Task: estimate the HSE06 result for Li2ZrN2 in P-3m1.
Answer: calculated least direct gap 3.54 eV

Task: estimate the r2SCAN result for Li₂Mn₂OTe₂ in P2₁/m.
Answer: calculated least direct gap 1.69 eV